DFT results

monoclinic AgRuSbO6 (C2/c) by r2SCAN meta-GGA → V_zz(Sb) 5.40 ×10²¹ V/m², η of the EFG at Sb 0.31, Sb quadrupolar coupling magnitude 70.9 MHz, max. NQR freq. (Sb) 20.9 MHz
monoclinic IrBr2Cl (C2/m) by r2SCAN+rVV10 → average atomic basin volume of iridium from Bader analysis 15.8 Å3, average atomic basin volume of bromine from Bader analysis 29.1 Å3, average atomic basin volume of chlorine from Bader analysis 26.0 Å3
rhombohedral Y8ZnAs3Te4 (R-3m) by r2SCAN+rVV10 → spectral position of the reflectivity minimum 620 nm, minimum reflectance of the dip 23 %
rhombohedral intermetallic Sc2Ni3Zn2 (R-3m) by r2SCAN meta-GGA → CIE 1976 lightness 77, a* (CIELAB colour) -1, CIE b* 7, chroma C* 7
orthorhombic intermetallic Ba3AgTl2 (Cmmm) by r2SCAN meta-GGA → Ba 5d PDOS at E_F (states/eV/Ba atom) 0.50, Ag 4d PDOS at E_F (states/eV/Ag atom) 0.016, Tl 6s PDOS at E_F (states/eV/Tl atom) 0.035, Tl 6p PDOS at E_F (states/eV/Tl atom) 0.47
Li2Te2O5 (Pccn) by r2SCAN shifted to the HSE06 gap → n_a(589 nm) 1.88, refractive index along the b axis at 589 nm 2.09, refractive index along the c axis at 589 nm 1.95
orthorhombic intermetallic Sr3In4Pb (Cmcm) by r2SCAN meta-GGA → unscreened intraband plasma energy 1.80 eV, minimum Drude plasma frequency over polarization directions 1.33 eV, lowest plasmon energy 10.89 eV, solar absorptivity of the opaque material 43 %, luminous transmittance T_lum for a 10 nm thin film 16 %, hyperbolic spectral bandwidth Δ(ħω) 0.00 eV
tetragonal Sr2AlO4 (strontium aluminum oxide) (I4/mmm) by r2SCAN meta-GGA → elastic stiffness C11 202 GPa, elastic stiffness C12 83.3 GPa, elastic stiffness C13 82.5 GPa, elastic stiffness C33 231 GPa, elastic stiffness C44 52.3 GPa, elastic stiffness C66 94.8 GPa
monoclinic intermetallic RhZnAl3 (P2_1/c) by r2SCAN meta-GGA → reflectivity for light of wavelength 450 nm 57 %, reflectivity for light of wavelength 550 nm 57 %, reflectivity for light of wavelength 633 nm 54 %, reflectivity for light of wavelength 650 nm 53 %
triclinic MnBr3 (manganese bromide) (P-1) by HSE06 hybrid DFT → highest Mn on-site moment magnitude within atom-centered spheres 3.93 Bohr magnetons
monoclinic Ho2Fe2Si2C (C2/m) by r2SCAN meta-GGA → elastic stiffness C44 107 GPa, elastic stiffness C55 71.5 GPa, elastic stiffness C66 77.6 GPa, elastic stiffness C15 18.6 GPa, elastic stiffness C25 5.2 GPa, elastic stiffness C35 -22.8 GPa
triclinic C18H16MnN5O4 (P-1) by r2SCAN+rVV10 shifted to the HSE06 gap → static index of refraction (electronic only) 1.84, ε_inf 3.40, RI at 589 nm 1.91, optical birefringence (λ → ∞) 0.339, birefringence at 589 nm 0.371, reciprocal dispersive power 18
Tl3Ca2Cl7 (Cmmm) by r2SCAN+rVV10 → electron effective mass 0.78 mₑ
cubic intermetallic ScIrCuSn (F-43m) by r2SCAN meta-GGA → reflectivity for light of wavelength 450 nm 46 %, reflectivity for light of wavelength 550 nm 44 %, reflectivity for light of wavelength 633 nm 45 %, reflectivity for light of wavelength 650 nm 49 %
NaRa4Bi3O12 (Im-3m) by HSE06 hybrid DFT → calculated electronic band gap 1.9 eV
C11H11ClN2O (P21) by r2SCAN+rVV10 → convex hull distance ΔE_hull 230 meV per atom, cohesive energy 4.92 eV/atom, crystal density 1.50 g/cm^3